| formula | symmetry | case | method | remark | result |
|---|---|---|---|---|---|
| perovskite BaZrO3 with 1 Zn for Zr and 2 La for Ba in 8 formula units | - | lowest arrangement found, stress-free, space group P1 | r2SCAN+rVV10 | not checked against measurements | La effective coordination number 8.3; maximum deviation of lanthanum from its ideal crystallographic position 0.35 Å; average Zr bond length 2.096 Å; shortest bond distance involving zirconium 2.037 Å; Zr effective coordination number 6; maximum deviation of zirconium from its ideal crystallographic position 0.06 Å |
| gaseous HfF3(NH3) | - | name: amminetrifluorohafnium | G0W0@ωB97X-D3(BJ)//ωB97X-D3(BJ) | not checked against measurements | EB of occupied level 7 (numbered from the HOMO, degenerate levels grouped) 18.7 eV; EB of occupied level 8 (numbered from the HOMO, degenerate levels grouped) 29.8 eV; EB of occupied level 9 (numbered from the HOMO, degenerate levels grouped) 34.4 eV; EB of occupied level 10 (numbered from the HOMO, degenerate levels grouped) 35.1 eV |
| transfer of one hydrogen atom from SiH4* to the surface, leaving SiH3*, on NiSi(111) (Ni/Si-terminated, 8.6 preadsorbed CO/nm²) | - | 1.16 nm² surface supercell | harmonic transition-state theory on optB88-vdW//rev-vdW-DF2 | the same calculation in rev-vdW-DF2 missed its lab check on clean surfaces' barriers; the surface itself rearranges; the layer rearranges into a higher form than its reference, and a lower one may exist; the barrier may be too low, as DFT didn't follow the whole path | log10 of the rate constant of the forward reaction in s⁻¹ at 200 °C -2.7; log10 of the rate constant of the forward reaction in s⁻¹ at 300 °C -0.3; log10 of the rate constant of the forward reaction in s⁻¹ at 400 °C 1.4; log10 of the reverse reaction rate per site in s⁻¹ at unit coverages and 300 °C -2.3; log10 of the reactive sticking coefficient at 300 °C, neglecting site blocking by the layer -11.6 |
| Ga2O3 in the amorphous state | - | O atom (bonded to 3 Ga; 2.74 Å from the defect) at interstitial H (charge -1; as a hydroxyl; nearest metals Ga at 2.4 Å, Ga at 2.5 Å, Ga at 2.8 Å, Ga at 3.0 Å and Ga at 3.0 Å) | HSE06 on r2SCAN geometries | such values missed their lab check; a learned potential made the glass; metals trap two of the electrons; includes a lasting rearrangement of the glass | ¹⁷O QCC (C_Q) 7.17 MHz |
| reaction MoCp(CO)2(NO)* → MoCp(CO)(NO)* + CO* on Mo(321) precovered with 6.6 CO per nm² | - | 1.67 nm² surface supercell | harmonic transition-state theory on rev-vdW-DF2 | this method missed its lab check on clean surfaces' barriers; the saddle has no imaginary mode on a rigid slab; may be too fast, as any rise to the separated fragments isn't counted | log10 of the rate constant of the forward reaction in s⁻¹ at 200 °C 8.7; log10 of the rate constant of the forward reaction in s⁻¹ at 300 °C 9.5; log10 of the rate constant of the forward reaction in s⁻¹ at 400 °C 10.0; log10 of the reactive sticking coefficient at 300 °C, neglecting site blocking by the layer 0.0 |
| diffusion of the interstitial H along the coincidence interface of Al3Sc(111) with N-terminated TiN(111) | - | matched at 1:4 surface cells, rotated by 0°, TiN strained by -3.4% and -3.4% | DFT (PBEsol) | the same calculation in r2SCAN missed its lab check; an idealized interface | defect segregation energy with respect to bulk Al3Sc (negative = bound) -0.77 eV |
| Si(111), with one H on each top Si atom | - | reaction Si-H* + Ta(NMe2)5 → Si-Ta(NMe2)4* + HNMe2 (ligand exchange on a hydrogen-ended surface), 1.15 nm² cell | r2SCAN+rVV10 | its k-points omit Γ, so the gap may be too wide | calculated thin-slab band gap including surface states before the reaction 1.43 eV; calculated post-reaction bandgap of the thin slab with surface states included and any volatile product desorbed 1.41 eV |
| the reaction Si2H6* → SiH3SiH2* + H* on Ni-terminated δ-Ni2Si(100) (axes b < a < c) precovered with 13.4 Si per nm² | - | 1.05 nm² cell | rev-vdW-DF2 | this method missed its lab check on clean surfaces' barriers; the surface itself rearranges; it binds differently on the clean surface | ΔEa,app (covered − clean), with gas-phase reference states 3.02 eV |
| amorphous In-Ga-O with In:Ga = 1:2 | - | Ga atom (bonded to 4 O; 3.29 Å from the defect) at an O vacancy (charge 0; the missing O was bonded to 1 In and 2 Ga; nearest metals Ga at 1.5 Å, In at 1.5 Å, Ga at 2.5 Å, Ga at 3.3 Å and In at 3.4 Å) | HSE06 on r2SCAN geometries | such values missed their lab check; a learned potential made the glass | ⁷¹Ga C_Q 12.6 MHz |
| CHOH* → COH* + H* on Al/Cu-terminated η2-CuAl(001) (axes b < c < a) | - | - | harmonic transition-state theory on RPBE//rev-vdW-DF2 | - | log10 of the rate constant of the forward reaction in s⁻¹ at 200 °C -0.7; log10 of the rate constant of the forward reaction in s⁻¹ at 300 °C 1.8; log10 of the rate constant of the forward reaction in s⁻¹ at 400 °C 3.6; log10 of the reverse reaction rate per site in s⁻¹ at unit coverages and 300 °C 9.9 |
| 4H-silicon carbide | - | O–S defect pair (OC–SC), most stable configuration of each charge state | DFT (r2SCAN) | not checked against measurements | lowest eigenvalue of the elastic dipole tensor in charge state +1, with the Fermi level at the VBM (positive for lattice expansion) 7.3 eV; middle principal elastic dipole moment at charge +1, Fermi level at VBM (sign convention: positive expands the crystal) 11.8 eV; highest principal component of the elastic dipole tensor, P_max (charge state +1, Fermi level at the valence band maximum, positive for expansion of the host) 31.1 eV |
| V_Ga-H complex near the interface of SiO2 on polar GaN faces | - | 3.3 Å deep in GaN, interface 1, Ga-face (0001) GaN/SiO2 | hybrid DFT (HSE06) | one site in one model; the defect moves or rebonds away from this site | net spin polarization N↑ − N↓ in charge state +2 0.00 Bohr magnetons; H–N bond length, the shortest bond of the H atom, in charge state +2 1.021 Å; IAO charge of the H atom, charge state +2 0.28 e |
| zirconium disulfide (ZrS2) | No. 164 | 1T phase, slip plane (0001), shear direction [-1100], remaining stresses relaxed to zero | r2SCAN+rVV10 | the indices depend on the axes' setting, which may be turned 180° about c from the usual one | ΔV/V0 at shear strain γ = 1.4% 0.0 %; ΔV/V0 at shear strain γ = 3.5% 0.3 %; ΔV/V0 at shear strain γ = 7% 1.0 %; ΔV/V0 at shear strain γ = 10.5% 2.3 %; ΔV/V0 at shear strain γ = 12.2% 3.0 %; ΔV/V0 at shear strain γ = 14% 3.8 % |
| boron nitride (BN) | No. 216 | C–Mg defect pair (CN–MgB), most stable configuration of each charge state | hybrid DFT (HSE06) | not checked against measurements | lowest eigenvalue of the elastic dipole tensor in charge state -1, with the Fermi level at the VBM (positive for lattice expansion) 24.2 eV; middle principal elastic dipole moment at charge -1, Fermi level at VBM (sign convention: positive expands the crystal) 32.0 eV; highest principal component of the elastic dipole tensor, P_max (charge state -1, Fermi level at the valence band maximum, positive for expansion of the host) 32.0 eV |
| interstitial O near the interface of amorphous Al2O3 on amorphous InGa3Zn2O8 | - | 0.2 Å into the amorphous Al2O3 from interface 1, bonded to 1 Ga + 1 O at charge +1, bonded to 2 Ga + 1 Zn at charge -2 | hybrid DFT (HSE06) | one site in one model; its depth differs with its charge | net spin polarization N↑ − N↓ in charge state -2 0.00 Bohr magnetons; O–Ga bond length, the shortest bond of the O atom, in charge state -2 1.843 Å; IAO charge of the O atom, charge state -2 -0.93 e |
| clean (100) face of germanium with p(2×2)-ordered buckled dimers | - | band of the Ge-N stretch of N bonded to two C and Ge (the higher in wavenumber of 2 such; one mode per cell) at the reacting site after the step Hf(NEtMe)4 → Hf(NEtMe)3* + NEtMe*, 1.3 nm² supercell | DFT (PBEsol) | not checked against measurements; another conformer than in r2SCAN+rVV10; the product may have lower forms; rough, from few k-points | IR intensity per cell summed over both in-plane directions 63 km/mol |
| SiO2/Si(001) system with nitrogen incorporation | - | O atom (bonded to 2 Si at 1.63 to 1.65 Å with an angle of 168°; 2.9 Å from the defect's centre; 1.3 Å into the amorphous SiO2 from the interface) at a regular Si-Si bond with added N (charge 0; spin moment 1 μB; 1.2 Å into the Si from the interface) in a stack | HSE06 ΔSCF | atoms' shifts narrowly missed their lab check; one small model of the interface; the mean of any spin-split line | O 1s core-level shift (CLS) referenced to the same atom in the defect-free cell -0.17 eV |
| the reaction CH3C(CH2)N* → CH3CN* + CH2* on Si-terminated CoSi2(111) precovered with 5.4 N per nm² | - | 1.12 nm² cell | harmonic transition-state theory on rev-vdW-DF2 | this method missed its lab check on clean surfaces' barriers; the surface itself rearranges; the layer has a lower arrangement that the search missed; the barrier may be too high, as the path starts above the reactants' lowest state; may include a further rebuilding of the surface; the layer is metastable | log10 of the rate constant of the forward reaction in s⁻¹ at 200 °C -14.1; log10 of the rate constant of the forward reaction in s⁻¹ at 300 °C -9.3; log10 of the rate constant of the forward reaction in s⁻¹ at 400 °C -5.9 |
| titanium disilicide (TiSi2) | No. 70 | substrate-free layer, 1.24 nm thick, parallel to the (111) plane, a < b < c setting, 20 atomic layers, Si-terminated on both faces with the cut 0.28 Å above the next Si layer, ordered Cl adlayer of 4.4 atoms/nm² on the top face, 300 K, current along [1-10] | PBEsol on rescaled r2SCAN geometries | not checked against measurements | Sharvin conductance per width GSh/W at a Fermi-level offset of -0.2 eV 6.81 G₀/nm; Sharvin conductance per width GSh/W at a Fermi-level offset of -0.1 eV 6.85 G₀/nm; Sharvin conductance per width GSh/W at a Fermi-level offset of +0.1 eV 6.24 G₀/nm; Sharvin conductance per width GSh/W at a Fermi-level offset of +0.2 eV 5.84 G₀/nm |
| CH3CCHC(ads) → CH2CCHC(ads) + H(ads) on the Rh(100) surface | - | - | rev-vdW-DF2 | this method missed its lab check | activation energy (Ea) relative to the adsorbed reactant state 0.60 eV |
| β-silicon nitride | - | Hf–vacancy defect pair (HfSi–VN), nitrogen site having 3 silicon neighbours, mean distance 1.73 Å, excess of spin-up over spin-down worth 0 μB at charge -1 and 1 μB at charge -2, charge -2 relaxed to a metastable form | hybrid DFT (HSE06) | such barriers missed their lab check, and real ones can be far lower | classical barrier for electron capture at charge state -1 (configuration-coordinate diagram) 0.01 eV; Marcus-theory energy barrier to electron capture, initial charge -1 0.01 eV |
| iridium oxide (IrO2) | No. 136 | Ti-on-Ir substitution (TiIr) | PBEsol on r2SCAN geometries | not checked against measurements | Ti impurity formation energy, referenced to bulk Ti and bulk Ir -6.31 eV |
| amorphous In-Ga-O with In:Ga = 3:1 | - | In atom (bonded to 5 O; to 6 O without the defect; 2.43 Å from the defect) at interstitial H (charge -1; as a hydroxyl; nearest metals Ga at 2.3 Å, In at 2.4 Å, Ga at 2.6 Å, In at 2.6 Å and In at 3.4 Å) | LAK on r2SCAN geometries | such values missed their lab check, which had only other elements; a learned potential made the glass; it may ionize in a larger cell; metals trap two of the electrons, and in HSE06 such forms are almost never as stable as charge +1 | ¹¹⁵In NMR quadrupolar coupling parameter C_Q 310 MHz |
| Zn on Si's site near the interface of amorphous SiO2 on amorphous InGaZnO4 (model 2) | - | 1.6 Å into the amorphous SiO2 from interface 2, at a site bonded to 4 O | hybrid DFT (HSE06) | one site in one model; a metastable level; includes a wider rearrangement of the stack; not converged with the cell's size; this method missed its lab check | 0/-1 trap level above the valence band edge of amorphous InGaZnO4 1.70 eV; (0/-1) charge transition level below the CBM of amorphous InGaZnO4 0.93 eV; 0/-1 trap level above the valence band edge of amorphous SiO2 2.52 eV; (0/-1) charge transition level below the CBM of amorphous SiO2 4.96 eV; -1/-2 trap level above the valence band edge of amorphous InGaZnO4 0.94 eV; (-1/-2) charge transition level below the CBM of amorphous InGaZnO4 1.68 eV |